monoclinic HfPtTeSe$_{6}$ in P2$_{1}$/m by r2SCAN+rVV10 -> density 7.20 g/cm³, energy above competing phases 21 meV/atom, cohesive energy 4.15 eV/atom
(11$\bar{2}$3)-oriented rhombohedral Co$_{3}$MnHfSc surface in R3m by r2SCAN+rVV10 -> surface energy 2.46 J/m²
orthorhombic Mn$_{4}$NdLaGeSi$_{3}$ in Amm2 by DFT-r2SCAN -> volume 18.4 Å³ per atom
(10$\bar{1}$0)-oriented hexagonal perovskite caesium magnesium chloride surface by DFT-r2SCAN -> ionization energy 6.49 eV
Ca4MgPtSi2 in I4/mcm, (211) surface by DFT-r2SCAN -> surface energy 0.81 J/m²
triclinic Sc$_{3}$CuO$_{6}$ in P$\bar{1}$ by DFT-r2SCAN -> magnetic moment 0.00 μB per atom
Nb3MoMn8Sn4 in Pm-3m, double counting: fixed, bands: r2scan, kelvin: 600 by r2SCAN+DMFT at 600 K with a fixed double counting, paramagnetic -> paramagnet's gap by DMFT 0.0 eV, paramagnet's largest lasting local moment along one axis by DMFT 0.87 μB, largest instantaneous local moment along one axis by DMFT 2.20 μB
Ca3Ag4Au3 in P21/m by DFT-r2SCAN -> density 8.67 g/cm³, energy above competing phases 15 meV/atom, cohesive energy 3.31 eV/atom, states at Fermi level 0.36 per eV per atom
Nb5TcO15 in Cc by DFT-r2SCAN -> volume 11.9 Å³ per atom
Pt2TaTe2 in P21/m by the learned potential PET-MAD, at its own relaxed structure and not DFT's -> volume in a learned potential, at its own relaxed structure 25.20 Å³ per atom, formation energy in a learned potential, at its own relaxed structures -0.441 eV per atom, energy above rivals in a learned potential, at its own relaxed structures 145 meV per atom
TiGe3N5 in P21/m by DFT-r2SCAN -> formation energy -0.46 eV per atom
triclinic WAlCaSr$_{2}$N$_{5}$ in P1 by DFT-r2SCAN -> volume 16.2 Å³ per atom
tetragonal Zn$_{2}$PdCo in I4/mmm by DFT-r2SCAN -> volume 13.2 Å³ per atom
orthorhombic AlMnB$_{3}$O$_{7}$ in Cmme, double counting: following, bands: pbesol, kelvin: 600 by PBEsol+DMFT at 600 K, paramagnetic -> gap of the paramagnet by DMFT 6.4 eV, paramagnet's largest lasting local moment along one axis by DMFT 4.92 μB, largest instantaneous local moment along one axis by DMFT 4.93 μB
tetragonal FeMo$_{4}$W in P4/mmm by DFT-r2SCAN -> density 11.43 g/cm³, energy above competing phases 95 meV/atom, cohesive energy 5.77 eV/atom, states at Fermi level 0.44 per eV per atom
triclinic CrPt$_{3}$CuS$_{5}$ in P1 by r2SCAN+rVV10 (remark: the magnetic order is undecided) -> largest atomic moment 2.69 μB, magnetisation 0.00 T, lead of parallel spins over the best other order 0.0 meV per magnetic atom
Ga2TeS in P63mc by r2SCAN+rVV10 -> formation energy -0.51 eV per atom
orthorhombic Cu$_{2}$PtP$_{2}$ in Pca2$_{1}$ by PET-MAD, harmonic, on a structure that the potential relaxed and DFT didn't -> lowest optical phonon at Γ (negative if imaginary) by a learned potential -26 cm⁻¹, highest phonon at Γ without the LO shift by a learned potential 462 cm⁻¹, lowest phonon among the waves that double the cell (negative if imaginary) by a learned potential -26 cm⁻¹, most imaginary phonon (negative, or 0 if there is none) by a learned potential -26 cm⁻¹, top of the phonon spectrum by a learned potential 467 cm⁻¹
hexagonal vanadium(III) nitride (VN) in P6$_{3}$/mmc by DFT-r2SCAN -> density 6.37 g/cm³, energy above competing phases 40 meV/atom, cohesive energy 6.04 eV/atom, states at Fermi level 0.24 per eV per atom; vs experiment: VN (NaCl type, Fm-3m): cohesive energy 6.24 eV per atom; VN (cubic, Fm-3m): density 6.11 g/cm³
triclinic MnLi$_{2}$C$_{2}$O$_{7}$F in P$\bar{1}$ by r2SCAN+U -> density 2.90 g/cm³
rhombohedral Cd$_{3}$PrO$_{5}$ in R$\bar{3}$m by DFT-r2SCAN (remark: 4f moments left out; the magnetic order is undecided) -> largest atomic moment 0.34 μB, magnetisation 0.08 T, size of the spin polarisation at Fermi level 100 %, lead of parallel spins over the best other order 0.0 meV per magnetic atom
monoclinic GaCoCr$_{2}$ in P2/m by DFT-r2SCAN -> volume 12.6 Å³ per atom
monoclinic GeV$_{2}$O$_{7}$ in C2/c by r2SCAN+rVV10 -> volume 9.7 Å³ per atom
Ti4NiBe3 in Im-3m by DFT-r2SCAN -> volume 12.9 Å³ per atom
monoclinic TiCu$_{2}$O$_{5}$ in P2$_{1}$/m by DFT-r2SCAN -> formation energy -1.44 eV per atom
SrCaSi in Pnma, (201) surface by DFT-r2SCAN -> surface energy 0.49 J/m²
orthorhombic RhPS in Pca2$_{1}$ by DFT-HSE06 -> calculated least direct gap 2.52 eV
cubic Bi$_{3}$SnPt$_{4}$HfY$_{3}$ in P$\bar{4}$3m by DFT-r2SCAN -> formation energy -1.09 eV per atom
hexagonal PdLa$_{2}$As$_{2}$ in P6$_{3}$/mmc by DFT-r2SCAN -> shear modulus 43 GPa, Young's modulus 110 GPa
rhombohedral GaMnF$_{3}$ in R3m by DFT-HSE06 -> formation energy -2.34 eV per atom
tetragonal FeCuYSrO$_{5}$ in P4mm by r2SCAN+U -> formation energy -2.49 eV per atom
rhombohedral chromium sesquioxide (Cr$_{2}$O$_{3}$) in R$\bar{3}$c, (01$\bar{1}$2) surface plane by r2SCAN+U -> surface energy 1.65 J/m²